Calculated properties

When a surface O atom (bonded to Si, and to Al of the adsorbate; 0.3 Å below the adsorbate-free surface's top heavy atom) beside the adsorbed product of the step O-AlMe2* + H → O-AlMe(CH2)* + H2 (earlier: AlMe3 monomer binds at O-H and loses Me as CH4) on α-cristobalite SiO2(101) surface with 4.9 single silanol groups per nm² (θ = 0.61 nm⁻²) is calculated with r2SCAN on r2SCAN+rVV10 geometries (remark: the product may have lower forms), the initial-state Bader charge of O (no core hole) is -1.63 e and the QTAIM charge of O in the presence of the core hole, including the hole's charge is -0.90 e.
We ran r2SCAN on r2SCAN+rVV10 geometries on a surface O atom (bonded to 2 H and 2 Al; donating an H bond to Cl, donating an H bond to O; level with the adsorbate-free surface's top heavy atom) beside intact adsorbed Si2Cl6 on α-Al2O3 (0001) (hydroxylated, bridging OH: 15.3 nm⁻²) (θ = 0.73 nm⁻²) (remark: partly dissociated, with a bond stretched by over 18%; a bond of the surface opens) and found that its initial-state Bader charge of O (no core hole) is -1.49 e and its QTAIM charge of O in the presence of the core hole, including the hole's charge is -0.96 e.
We ran r2SCAN on N incorporated on the O sublattice in beta-Ga2O3 (No. 12) (charge -1, on the O site with 4 Ga at 1.87 to 2.07 Å, atom: O with 4 Ga at 1.84 to 2.15 Å, 2.7 Å from the defect) and found that its ground-state partial charge on oxygen from Bader analysis is -1.32 e and its shift in the QTAIM atomic charge of O from its value in the defect-free crystal is -0.01 e.
We ran r2SCAN on the Si–vacancy complex (Si_{Ga}–V_{Ga}) in ZnGaInO4 (No. 10) (Ga and Zn ordered in rows, charge -2, atom: O with 1 Si at 1.60 Å and 2 Zn at 1.95 to 2.15 Å, 1.6 Å from the defect) and found that its ground-state partial charge on oxygen from Bader analysis is -1.50 e and its shift in the QTAIM atomic charge of O from its value in the defect-free crystal is -0.20 e.
When Y on Zr's site in HfZrO4 (Pc) (polar orthorhombic phase, Hf and Zr in alternate (001) planes, charge -1, atom: O with 1 Hf at 2.05 Å, 1 Zr at 2.08 Å and 1 Y at 2.15 Å, 2.2 Å from the defect) is calculated with r2SCAN, the ground-state partial charge on oxygen from Bader analysis is -1.34 e and the shift in the QTAIM atomic charge of O from its value in the defect-free crystal is -0.02 e.
We ran r2SCAN on C on O's site next to Ge on Zr's site in monoclinic ZrO2 (P21/c) (charge -2, on the O site with 4 Zr at 2.15 to 2.27 Å) and found that its net Bader charge of one oxygen atom located 2.2 Å from the centre of the defect is -1.32 e, its net Bader charge of one oxygen atom located 2.4 Å from the centre of the defect is -1.32 e, its q_Bader(O) averaged over 2 atoms 2.6 Å from the defect center is -1.31 e, its net Bader charge of one oxygen atom located 2.8 Å from the centre of the defect is -1.30 e, its net Bader charge of one zirconium atom located 2.8 Å from the centre of the defect is 2.54 e and its q_Bader(Zr) averaged over 2 atoms 2.9 Å from the defect center is 2.55 e.
When an O atom (bonded to Mo; one of 2 alike) of gaseous dichlorodioxomolybdenum (MoO2Cl2) (molecule in isolation) is calculated with r2SCAN on r2SCAN+rVV10 geometries, the initial-state Bader charge of O (no core hole) is -0.75 e and the QTAIM charge of O in the presence of the core hole, including the hole's charge is -0.47 e.
We ran r2SCAN on r2SCAN+rVV10 geometries on an O atom (bonded to C, and to Hf of the surface; accepting an H bond from O) of intact adsorbed acetylacetone (enol) on clean (-111)-oriented monoclinic HfO2 surface (θ = 0.76 nm⁻²) (remark: at best metastable, as a reacted form is lower) and found that its initial-state Bader charge of O (no core hole) is -1.26 e, its QTAIM charge of O in the presence of the core hole, including the hole's charge is -0.74 e and its ΔN_Bader of the adsorbate (core-hole state minus ground state, overestimates charge transfer) is 0.25.
When the S–S complex (S_{O}–S_{O}) in wurtzite ZnO (No. 186) (charge +2, atom: O with 4 Zn at 1.86 to 2.03 Å, 3.3 Å from the defect) is calculated with r2SCAN, the ground-state partial charge on oxygen from Bader analysis is -1.25 e and the shift in the QTAIM atomic charge of O from its value in the defect-free crystal is 0.02 e.
We ran r2SCAN on r2SCAN+rVV10 geometries on an O atom (bonded to N, and to Si of the surface) of intact adsorbed Co(CO)3(NO) on bare Si(100), with buckled dimers (p(2×2)) (coverage 0.85 per nm²) and found that its initial-state Bader charge of O (no core hole) is -0.97 e.
We ran r2SCAN on r2SCAN+rVV10 geometries on an O atom (bonded to C; O-C 1.14 Å; one of 3 alike) of intact adsorbed Mo(CO)6 on bare (111)-oriented iridium surface (θ = 0.98 nm⁻²) (remark: at best metastable, as a reacted form is lower) and found that its initial-state Bader charge of O (no core hole) is -1.11 e and its full span of initial-state O 1s XPS shifts within the set of like atoms (highest − lowest) is 0.11 eV.
We ran r2SCAN on r2SCAN+rVV10 geometries on an O atom (bonded to C, and to Ru of the surface; one of 2 alike) of intact adsorbed RuCpEt(CO)2 on Ru(0001) surface with a 1/4 ML p(2×2) oxygen adlayer in hcp hollow sites (θ = 0.99 nm⁻²) (remark: at best metastable, as a reacted form is lower) and found that its initial-state Bader charge of O (no core hole) is -1.12 e, its QTAIM charge of O in the presence of the core hole, including the hole's charge is -0.74 e, its ΔN_Bader of the adsorbate (core-hole state minus ground state, overestimates charge transfer) is 0.84 and its full span of initial-state O 1s XPS shifts within the set of like atoms (highest − lowest) is 0.05 eV.
When an added oxygen atom in amorphous W36Si14N50 (in one cell, at the highest saddle of the easiest endless path, with nearby atoms W 2.01, W 2.03, W 2.06, Si 2.11, N 2.23 Å away) is calculated with r2SCAN (remark: a learned potential made the glass), the O net atomic charge (Bader partitioning) is -1.20 e, the estimated oxygen partial volume v_O is 8.9 Å3 and the max. displacement u_max of the host atoms (reached by N) is 0.31 Å.
When a surface O atom (bonded to 3 Ti; accepting an H bond from N; 0.1 Å below the adsorbate-free surface's top heavy atom) beside reacted BuNH2 (turned into C4H12N (with H from the slab, with no bond to the surface)) on TiN(111), with a full layer of O in the places of the next N, and H on one O in three (coverage 1.08 per nm²) is calculated with r2SCAN on r2SCAN+rVV10 geometries (remark: an idealized termination; other products may be lower; the hole is probably overscreened in this small cell), the QTAIM charge of O in the presence of the core hole, including the hole's charge is -0.83 e.
When a surface O atom (bonded to 3 Ge; 3.1 Å below the surface's top heavy atom; one of 6 alike) of rutile GeO2(110) fluorinated to 5.6 bridging and 5.6 terminal F atoms nm⁻² is calculated with r2SCAN on r2SCAN+rVV10 geometries, the initial-state Bader charge of O (no core hole) is -1.29 e and the QTAIM charge of O in the presence of the core hole, including the hole's charge is -0.79 e.
We ran r2SCAN on the B–O complex (B_{Ga}–O_{As}) in cubic GaAs (charge -1, atom: O with 1 B at 1.31 Å and 1 Ga at 1.97 Å, part of the defect) and found that its ground-state partial charge on oxygen from Bader analysis is -1.50 e.